Calculated properties

Within r2SCAN+rVV10, a sheet of PbO (P63mc) (layer count 2) is found to have an effective mass of electrons of 0.59 m_e. Within PET-OMat-S (machine-learned potential), Ir2Ni3 (R-3m) is found to have a ΔEf of 0.05 eV atom⁻¹. GeSiC (1 1 0) (I41md) (4.7 Å thick film) was studied in r2SCAN+SOC, where its E_vac − E_CBM equals 3.23 eV. Ag substituting for Cu in TaNb4Cu4Si4 (I4/m) (1 in 8) was studied in HSE06, where its DOS within ~0.4 eV of EF equals 0.244 states/eV per atom.